Simulation summary

[r²SCAN+rVV10] B- and P-doped silica glass with B:P:Si = 3:2:14 (simulated as Si28B6P4O75), reaction B-O + HF → B-F + H-O of one molecule with one B-O bond, after reaction at one typical site with bond length 1.36 Å, attacked B bound to 3 O, leaving O bound to 1 B and 1 Si with a bond angle of 127° (remark: the glass is a bond-switching model; the attacked bond doesn't fully break): separation between the B under attack and the departing O = 1.70 Å, B···F separation of the attacked centre and the guest molecule's F = 1.38 Å, d(F_molecule–H_transferred) = 2.97 Å, distance of the transferred hydrogen atom from the leaving oxygen atom = 0.99 Å
[harmonic transition-state theory on RPBE//rev-vdW-DF2] bond scission of adsorbed BH2N(CH3)2 that gives BHN(CH3)2* and H* on molybdenum (321): 200 °C forward rate constant, log10(k/s⁻¹) = 10.0, 300 °C forward rate constant, log10(k/s⁻¹) = 10.6, 400 °C forward rate constant, log10(k/s⁻¹) = 11.0, log10 of the reverse reaction rate per site in s⁻¹ at unit coverages and 300 °C = 6.5, log10 of the reaction probability per incident gas molecule at 300 °C = 0.0
[harmonic transition-state theory on RPBE//rev-vdW-DF2] the reaction SiH3I* → SiH2I* + H* on Ni-terminated δ-Ni2Si(100) (axes b < a < c) (remark: it probably has a faster way to split): 200 °C forward rate constant, log10(k/s⁻¹) = 13.0, 300 °C forward rate constant, log10(k/s⁻¹) = 13.0, 400 °C forward rate constant, log10(k/s⁻¹) = 13.0, log10 of the reaction probability per incident gas molecule at 300 °C = 0.0
[DFT (r2SCAN)] amorphous 3:1:1 indium-gallium-zinc oxide, O atom (neighbours In at 2.09 Å (which has 5 O), In at 2.17 Å (5 O), In at 2.19 Å (5 O); 2.44 Å from the defect) at an O vacancy (charge +2; the missing O was bonded to 4 In; nearest metals In at 2.3 Å, In at 2.4 Å, In at 2.5 Å, In at 2.6 Å and In at 3.6 Å) (remark: not checked against measurements; a learned potential made the glass; without the cell's charged background, about 0.2 eV higher per unit of positive charge; with the core hole its sign may differ): initial-state contribution to the O 1s binding energy shift from the average over O atoms in the defect-free film = 0.41 eV, initial-state contribution to the O 1s binding energy shift, referenced to the same atom with no defect present = 0.80 eV
[LAK on r²SCAN geometries] low-density a-InGaZnO4 (ρ = 4.75 g/cm³), Ga atom (bonded to 4 O; 3.84 Å from the defect) at an O vacancy holding one H (charge -1; as H on metal; the missing O was bonded to 3 In; nearest metals In at 2.0 Å, In at 2.2 Å, In at 2.3 Å, Ga at 3.2 Å and Zn at 3.6 Å) (remark: such values missed their lab check; a learned potential made the glass; it may ionize in a larger cell; metals trap two of the electrons, and in HSE06 such forms are almost never as stable as charge +1): nuclear quadrupole coupling constant C_Q of ⁷¹Ga = -22.8 MHz
[r²SCAN+rVV10 with PBEsol's Born charges and ε∞] rutile-type TiO2 with 2 Y and 1 W substituted on the Ti sublattice per 8-formula-unit cell, energetically preferred among the configurations studied, no residual stress, space group No. 44 (Imm2), a ≤ b (ideal rutile host axes), monodomain at 0 K with strain held fixed (remark: this method missed its lab check; the cell is polar, so this may be a frozen ferroelectric's response; undoped rutile TiO2 comes out much too soft): differential permittivity along b averaged over fields from −1 to +1 MV/cm = 47.6, ΔPb at 1 MV/cm (stiffer polarity) = 4.09 μC/cm2, energy-storage density W at E = 1 MV/cm (E ∥ b, stiffer polarity) = 2.00 J/cm³, electric-field-induced polarisation under 1 MV/cm in the more polarisable sense of the b axis = 4.17 μC/cm2, energy-storage density W at E = 1 MV/cm (E ∥ b, softer polarity) = 2.05 J/cm³
[rev-vdW-DF2] reaction Rh(EtCp)* + H* → Rh* + EtCpH* on Rh(211), EtCpH: 1-ethylcyclopentadiene (remark: this method missed its lab check; the saddle is only one stage's, and another may be higher; DFT didn't follow the whole path; the saddle is mainly another motion than the bond's breaking): activation energy relative to the separately adsorbed reactants = 1.11 eV
[DFT (r2SCAN)] interstitial H in a non-crystalline In-Ga-Zn mixed oxide (In:Ga:Zn = 3:1:2 by moles of metal), 168-atom cell, configuration 5 (remark: a learned potential made the glass; the activation energy is too high, to judge by measurements): long-range Em from the lowest-energy site in the +1 charge state = 1.18 eV
[transition-state theory on ωB97M-V//r²SCAN+rVV10] a-Al2O3 with a surface OH coverage of 7.2 per nm², reaction OH* + Hthd → thd* + H2O (Hthd = 2,2,6,6-tetramethyl-3,5-heptanedione (enol)), A = 2.22 nm², P = 10 Pa (remark: r2SCAN+rVV10 missed its lab check on sticking probabilities; one patch of a glass that a learned potential made; the slab has a lower form): lg(r_net / s⁻¹) per site, competing pathways excluded, T = 150 °C = 4.2, lg(r_net / s⁻¹) per site, competing pathways excluded, T = 250 °C = 4.2, lg(r_net / s⁻¹) per site, competing pathways excluded, T = 350 °C = 4.0, lg(r_net / s⁻¹) per site, competing pathways excluded, T = 450 °C = 3.5
[B2GP-PLYP-D3(BJ)//ωB97X-D3(BJ)] gas-phase dissociative ionization e⁻ + SiH3CH2SiH2Me → SiH2Me⁺ + CH2SiH3 + 2 e⁻, parent molecule: 1,3-disilabutane (remark: not checked against measurements): thermochemical threshold at 0 K = 11.01 eV
[r²SCAN ΔSCF on r²SCAN+rVV10 geometries] bare Pnma-NiSi(010) (shortest cell edge along b), surface Ni atom (bonded to 4 Si, and to Mg of the adsorbate; level with the adsorbate-free surface's top heavy atom) beside intact adsorbed MgCp2, adsorbed at a surface density of 0.89 × 10¹⁴ per cm² (remark: its lab check passed, but had no case like this; the thin slab distorts; the surface is metastable, as it has a lower form; partly dissociated, with a bond stretched by over 18%; its calibration, in a metal, may not carry over; at best metastable, as a reacted form is lower): Fermi-referenced Ni 2p3/2 XPS binding energy calibrated to a single measured peak = 853.05 eV
[r²SCAN ΔSCF] beta-trisilicon tetranitride, oxygen–aluminum defect pair (ON–AlSi), charge 0, on the N site with 3 Si at 1.73 Å, atom: Al with 3 N at 1.81 Å and 1 O at 1.89 Å, part of the defect (remark: such values missed their lab check, which had only other elements): Al 2p BE shift referenced to the aluminum-on-silicon defect with charge -1 = 1.35 eV, Al 2p BE shift due to initial-state effects, relative to the Al-on-Si defect at q = -1 = 1.28 eV, final-state screening term in ΔEB(Al 2p) relative to Al_Si(q = -1) = 0.07 eV
[hybrid DFT (HSE06)] indium-doped tetragonal Hf0.5Zr0.5O2 (space group P42/nmc) with In on 18.8% of its cation sites and compensating vacancies on 4.69% of its O sites, unstressed, disorder represented by a single Hf13Zr13In6O61 quasirandom cell (remark: not checked against measurements; the tetragonal cell is distorted, and is tetragonal only on average; nearer to cubic than to tetragonal): theoretical E_gap (counting any defect levels) = 4.7 eV
[transition-state theory with Eckart tunneling on PBE0-D3(BJ)//ωB97X-D3(BJ)] IrCl3 + Si2H6 → IrHCl2 + SiH3SiH2Cl (gas-phase ligand exchange) (remark: not checked against measurements; in ωB97M-V at 300 °C it's limited by collisions, so only an upper bound; overstated, as the saddle lies below the reactants; strong spin-orbit coupling is left out): log10(k∞/cm³ molecule⁻¹ s⁻¹) at 100 °C = -9.5, log10(k∞/cm³ molecule⁻¹ s⁻¹) at 200 °C = -9.5, log10(k∞/cm³ molecule⁻¹ s⁻¹) at 300 °C = -9.4, log10(k∞/cm³ molecule⁻¹ s⁻¹) at 400 °C = -9.4
[DFT (r2SCAN)] polar orthorhombic (Pca21) Hf0.5Zr0.5O2 with C on 3.12% of the cation sites, stress-free, one quasi-random Zr16Hf15CO64 cell, single domain, axis 1 the long one and 3 along the polarization as counted from fluorite (remark: not checked against measurements): stiffness matrix element C44 = 83 GPa, stiffness matrix element C55 = 81 GPa, stiffness matrix element C66 = 116 GPa
[r²SCAN+rVV10] otherwise H-covered Si(001)-2×1, band of the Si-H stretch of SiH2 bonded to Cl and Ge (2 modes per cell) at the reacting site after the step SiH2Cl2(g) → SiH2Cl* + Cl* (at neighbouring atoms of two dimers in one row (bare Ge and bare Ge)), 2.4 nm² cell (remark: not checked against measurements; this method's intensities are noisy on Si and Ge, and weak ones by twofold or more; the product may have lower forms): IR intensity per cell with the field normal to the surface = 28 km/mol
[transition-state theory on r²SCAN+rVV10] bare TiN(100), (2,4-dimethylpentadienyl)(ethylcyclopentadienyl)ruthenium adsorbed on a full inhibitor layer of acetylacetone (enol) (bound by Hacac → C5H7O2* + ½ H2; 3.4 per nm²), less one molecule per cell,, 1.78 nm² cell, gas at 10 Pa (remark: not checked against measurements; its electronic state is in doubt; with estimated vibrations): log10 of the fractional coverage of physisorbed or chemisorbed intact molecules in equilibrium with the gas at 250 °C, not counting reactions = -10.1
[LDA on rescaled PBEsol geometries] Al (Fm-3m), step along [010] on the (100) surface, unreconstructed, one layer high, from the vicinal (501) surface with terraces 10.0 Å wide (remark: rough, as it depends on the slab's thickness; such dipoles came out smaller than the few measured ones): step-edge dipole p_step per unit cell along the step (positive if the work function drops) = 0.065 D
[r²SCAN ΔSCF on r²SCAN+rVV10 geometries] clean Co(0001), C atom (in C2H5; bonded to 2 H and C, and to 3 Co of the surface) of reacted GaEt3 (split into C4H10Ga (on Co) and C2H5 (on Co)), adsorbed at a surface density of 1.19 × 10¹⁴ per cm² (remark: its lab check passed, but had no case like this; other products may be lower): Fermi-referenced C 1s XPS binding energy calibrated to a single measured peak = 283.90 eV
[DFT (r2SCAN)] amorphous In-Zn oxide (In:Zn = 1:5), Zn atom (bonded to 5 O; 2.67 Å from the defect) at interstitial H (charge +1; as a hydroxyl; nearest metals Zn at 2.4 Å, Zn at 2.5 Å, Zn at 2.6 Å, Zn at 2.6 Å and Zn at 2.7 Å) (remark: such values missed their lab check; a learned potential made the glass; includes a lasting rearrangement of the glass): ⁶⁷Zn quadrupole coupling constant (C_Q) = 13.4 MHz, quadrupolar asymmetry parameter ηQ = 0.49
[HSE06-D3(BJ)//r²SCAN+rVV10] clean Si(001)-2×1, with its top layer of Ge, reaction Si (second layer) + Ge (top layer) → Si (top layer) + Ge (second layer) (direct exchange between the top two layers; the two bonded atoms swap places directly, with no adatom or vacancy to help), 2.36 nm² cell (remark: not checked against measurements): activation energy Ea = 1.81 eV, backward reaction barrier = 1.48 eV, ΔE‡_overall, largest rise from any state to a subsequent one = 1.91 eV
[ωB97M-V//r²SCAN+rVV10] WCl5 adsorption on isolated single-layer h-BN without a substrate, molecularly adsorbed at 0.74 per nm² (remark: not checked against measurements): E_ads (negative for stable adsorption) = -0.57 eV
[HSE06 + Boltzmann transport with a constant mean free path] orthorhombic NbPdSi (Pnma), crystal structure from r2SCAN, cell edges b, a, c in order of increasing length (remark: not checked against measurements): transverse Lorentz-force magnetoresistance Δρ/ρ (mean over three axes, B × MFP = 100 T nm) = 2.6 %, transverse Lorentz-force magnetoresistance Δρ/ρ (mean over three axes, B × MFP = 1000 T nm) = 65 %, three-axis-averaged longitudinal orbital magnetoresistance at Bλ = 100 T·nm = 1.8 %, three-axis-averaged longitudinal orbital magnetoresistance at Bλ = 1000 T·nm = 31 %
[r²SCAN+rVV10 on rescaled r²SCAN geometries] cubic metallic silver (Fm-3m), F–vacancy complex, F neighboring 12 Ag, incl. vacancy formation, μ_F from HF with H2 as product (remark: not checked against measurements; it has a very soft mode at the vacancy, so its vibrations are rough): ΔE_sol (with r2SCAN ZPE correction) = 0.98 eV
[optB88-vdW//r²SCAN+rVV10] native-oxide model for ruthenium consisting of a disordered RuO2 layer on Ru(0001) with 3.8 OH per square nanometre, reaction Ru(EtCp)2 → C14H17Ru* + H* (by C-H scission; Ru(EtCp)2 = bis(ethylcyclopentadienyl)ruthenium) at a full inhibitor layer of (dimethylamino)trimethylsilane (bound by SiMe3(NMe2) + H* → SiC3H9* + C2H7N; 2.5 per nm²), simulation cell cross-section 1.57 nm² (remark: not checked against measurements; from a constrained structure, not a true saddle; its electronic state is in doubt; one patch of a glass that a learned potential made): TS energy relative to separated reactants = 1.92 eV, reaction barrier from the adsorbed state = 2.87 eV, inhibitor-induced shift in transition-state energy (inhibited minus uninhibited surface, each at its best site) = 1.94 eV
[DFT (r2SCAN)] amorphous 4:1:1 indium-gallium-zinc oxide, O atom (bonded to 3 In and 1 Zn; 3.45 Å from the defect) at an O vacancy holding two H (charge +2; as one H on metal and a hydroxyl; the missing O was bonded to 2 In, 1 Ga and 1 Zn; nearest metals In at 1.6 Å, Ga at 2.4 Å, In at 2.5 Å, Zn at 2.8 Å and In at 3.7 Å) (remark: not checked against measurements; a learned potential made the glass; without the cell's charged background, about 0.2 eV higher per unit of positive charge; with the core hole its sign may differ): initial-state contribution to the O 1s binding energy shift from the average over O atoms in the defect-free film = 0.36 eV, initial-state contribution to the O 1s binding energy shift, referenced to the same atom with no defect present = 0.23 eV
[B3LYP-D4/C-PCM with no outer waters] aqueous [FeBr(H2O)5]²⁺ ion, sextet state, octahedral geometry: internuclear distance of the Fe–Br bond = 2.383 Å, shortest iron–water bond length = 2.076 Å, largest Fe–Ow bond distance = 2.129 Å
[LAK on r²SCAN geometries] ZnO (P63mc) with Zr on 1.39% of the Zn sites (5.9×10²⁰ cm⁻³), periodic array of neutral dopants, at the undoped r2SCAN lattice, no spin-orbit coupling (remark: not checked against measurements): Fermi-surface band velocity as a fraction of the undoped band's, corrected for folding by the dopant superlattice = 0.99, spectral weight of the unfolded band at the Fermi surface = 98 %, proportion of the band's wavefunction weight on Zr sites at E = EF = 0.5 %, contribution of the replaced host atom to the band at the Fermi surface before doping = 0.6 %
[RPBE-D3//r²SCAN+rVV10] pyrrole adsorbed on amorphous HfO2 with 6.7 OH per nm², molecularly adsorbed at 0.84 per nm² (remark: not checked against measurements; one small patch, and a learned potential made the glass): E_ads (negative for stable adsorption) = -0.77 eV
[B2GP-PLYP-D3(BJ)//ωB97X-D3(BJ)] gas-phase dissociative electron attachment e⁻ + Ir(thd)(CO)2 → Ir(CO)2⁻ + thd, thd: 2,2,6,6-tetramethyl-3,5-heptanedionato (remark: not checked against measurements): thermochemical threshold at 0 K = 2.55 eV
[r²SCAN+rVV10] a-TiO2 with a surface OH coverage of 4.1 per nm², reaction [C2H3O2]* + MoO2Cl2 → Cl* + [C2H3O2]MoO2Cl* at a full inhibitor layer of acetic acid (bound by AcOH + OH* → C2H3O2* + H2O; 4.1 per nm²), less one molecule per cell,, simulation cell cross-section 1.46 nm² (remark: not checked against measurements; from a constrained structure, not a true saddle; one patch of a glass that a learned potential made): TS energy relative to separated reactants = -0.31 eV, reaction barrier from the adsorbed state = 0.69 eV
[a collision-limit estimate on ωB97M(2)//PBE0-D3(BJ)] gas-phase reaction ScCp2(SiH3) → ScCp2 + SiH3 (remark: not checked against measurements): log10 k∞ (s⁻¹), upper bound, 200 °C = -9.9, log10 k∞ (s⁻¹), upper bound, 300 °C = -5.1, log10 k∞ (s⁻¹), upper bound, 400 °C = -1.7